DFT results

GGA-PBEsol gives the band of the bend of OH bonded to Si (mixed with the Si-O stretch of OH bonded to Si; motion of the slab's own bonds; the lower in wavenumber of 2 such; one mode per cell) at the reacting site after the step O-HfBr3* + H2O → O-HfBr2(OH)* + HBr (earlier: HfBr4 binds at O-H and loses Br as HBr) on α-cristobalite SiO2(101) with a single-silanol density of 4.9 nm⁻² (A_cell = 1.6 nm²) (remark: such values missed their lab check in r2SCAN+rVV10; the product may have lower forms) a wave number (harmonic) of 884 1/cm.